crystal	symmetry	system	functional	remark	result
PtSn4	Ccce	-	r2SCAN meta-GGA	-	N(E_F) including spin-orbit coupling 0.27 per eV per atom
CoCs3Cl5	No. 140	(101) slab, half a layer of Cl termination above Cl and Cs	r²SCAN+U+rVV10	-	shift of the outer Cl atoms toward the vacuum, relative to the slab midplane -0.19 Å
CuLaOS	No. 129	Cu monovacancy (V(Cu)), in the growth that favours it most	r²SCAN with HSE06 band edges	-	formation energy ΔE_f with the Fermi level at the center of the bandgap -0.76 eV
BiAsO4	No. 14	-	r²SCAN with HSE06 band edges	-	p-type Fermi-level pinning energy relative to the valence band maximum 1.63 eV
PdCoP	No. 129	(101) slab, Pd termination above Co	r2SCAN meta-GGA	-	direction-averaged surface stress (tensile positive) 1.3 N/m
W2Li2O7	No. 2	Mg-on-Li substitution (Mg(Li)), site 2i at 0.14 0.5 0.77, in the growth that favours it most	r²SCAN with HSE06 band edges	further charges may be stable	defect formation energy at the valence band maximum (q = +1) -2.85 eV; defect formation energy at the valence band maximum (q = 0) 0.85 eV
SrMg2P2	P-3m1	(10-12) surface, ending in half a plane of Sr over Mg	r2SCAN meta-GGA	-	shift of the outer Sr atoms toward the vacuum, relative to the slab midplane -0.13 Å
NiZrSi	No. 62	(001) slab, Zr termination above Si	r2SCAN meta-GGA	-	shift of the outer Zr atoms toward the vacuum, relative to the slab midplane -0.12 Å
LaSi	Cmcm	(010) surface, ending in La over 2 Si	r2SCAN meta-GGA	-	shift of the outer La atoms toward the vacuum, relative to the slab midplane -0.31 Å
Zn2SiO4	No. 121	(100) slab, 2 O termination above Zn2Si, from the bulk band edges	r2SCAN meta-GGA	-	EA 5.4 eV
h-BN	-	Li at an interstitial site (Li(i)), in the growth that favours it most	r²SCAN+rVV10 with HSE06 band edges	further charges may be stable; The perfect crystal gains by a distortion that a defect or a carrier set off in another calculation, so it is probably unstable at 0 K, and these numbers are for the undistorted form	defect formation energy at the valence band maximum (q = +1) -2.40 eV
Gd2ZnS2O14Te2	No. 2	(001) slab, half a layer of Zn termination above O, from the bulk band edges	HSE06 hybrid DFT	-	EA 1.7 eV